Calculated properties

BiInWO6 (P-31c) / r²SCAN / r2SCAN gap without the coupling: 1.77 eV
Zr₂ON₂ (P1) / r²SCAN / r2SCAN gap without the coupling: 2.11 eV
Sb₂Se₂BrCl (P3m1) / r²SCAN / r2SCAN gap without the coupling: 1.04 eV
GeNb2Se4 (P21/c) / r²SCAN / r2SCAN gap without the coupling: 0.07 eV
PbInO₅As (C2/c) / r²SCAN / r2SCAN gap without the coupling: 3.88 eV
BeIrKH₆ (P312) / r²SCAN / r2SCAN gap without the coupling: 2.75 eV
In₂RaO₄ (P2₁/m) / r²SCAN / r2SCAN gap without the coupling: 2.50 eV
Mo₂BaK₂O₈ (R3̄m) / r²SCAN / r2SCAN gap without the coupling: 4.89 eV